First-principles data

formula	case	theory	remark	¹⁷O quadrupole coupling constant (C_Q) [MHz]
amorphous InGaZnO4 of low density (5.53 g/cm³)	O atom (bonded to 2 In and 2 Zn; 2.67 Å from the defect) at an O vacancy holding two H (charge +2; as one H on metal and a hydroxyl; the missing O was bonded to 2 In, 1 Ga and 1 Zn; nearest metals Ga at 1.7 Å, Zn at 2.0 Å, In at 2.6 Å, In at 2.9 Å and Ga at 3.1 Å)	LAK on r2SCAN geometries	such values missed their lab check; a learned potential made the glass	-1.66